1. Ba2LaNbO6 (C2/m), -2% biaxial strain in the (100) plane: PW91 me* 0.75 m₀
2. HfSiC2 (P63mc): r2SCAN me* 0.34 m₀
3. TiO2(B) (C2/m), +1.5% biaxial strain in the (001) plane: LDA (remark: doubtful) me* 2.32 m₀ [measured: unstrained TiO2 (anatase, I41/amd): electron mass = 1 m_e (smallest effective mass, slightly oxygen-deficient)]
4. In6P5As (P3m1): PBEsol (remark: doubtful: the gap is so narrow that the bands may be inverted) me* 0.03 m₀
5. KLiNb2O6 (R3m), +1.6% biaxial strain in the (0001) plane, other dimensions held: r2SCAN me* 1.84 m₀
6. Ba2AlTaO6 (P4/mmm): SCAN (remark: doubtful) me* 0.43 m₀
7. Ga3PAs2 (Cc), +0.75% biaxial strain in the (010) plane: LDA me* 0.05 m₀
8. ordered Ge0.25Si0.75O2 (C2), +2% biaxial strain in the (001) plane, other dimensions held: rev-vdW-DF2 me* 0.58 m₀
9. Pb2MgS2Se (Imm2), +1.5% biaxial strain in the (100) plane: optB86b-vdW me* 0.24 m₀
10. ordered In0.25Ga0.75Se0.75S0.25 (P3m1), +1% biaxial strain in the (0001) plane: r2SCAN+rVV10 me* 0.15 m₀
11. Sc3InO6 (R-3): PBEsol me* 0.53 m₀
12. Ag3AsSe3 (R3c), -1% biaxial strain in the (0001) plane: r2SCAN+D4 me* 0.39 m₀
13. PtSnS4 (P3m1): PBE+D3(BJ) me* 0.55 m₀
14. Ti2ZrBa3O9 (P4mm), at 5 GPa: PBEsol me* 0.62 m₀
15. ordered In0.5Ga0.25Al0.25N (Pm), +2% uniaxial strain along [010], other dimensions held: LDA me* 0.12 m₀
16. ordered Ge2.5Si0.5N4 (R-3m): PBEsol me* 0.40 m₀